First-principles data

With rev-vdW-DF2, we obtain for the band of the wag of PH2 bonded to Ge (one mode per cell) at the reacting site after the step PH3(g) → PH2* + H* (at the two atoms of one dimer (bare Ge and bare Ge)) on clean Si(001)-(2×1) surface (cell area 2.4 nm²) (remark: not checked against measurements; the product may have lower forms) a surface-normal component of the infrared intensity per cell of 1.8 km/mol. Calculations on the band of the Hf-N stretch of N bonded to two C and Hf (mixed with the skeletal bend at N bonded to two C and Hf; the lower in wavenumber of 2 such; 2 modes per cell) at the reacting site before the step O-H* + O-Hf(NEtMe)3* → (O)2Hf(NEtMe)2* + HNEtMe (earlier: Hf(NEtMe)4 binds at O-H and loses NEtMe as HNEtMe) on amorphous SiO2 with 4.1 OH per nm² (1.5 nm² cell) with PBEsol (remark: not checked against measurements; one small patch, and a learned potential made the glass) yield a surface-normal component of the infrared intensity per cell of 2.9 km/mol.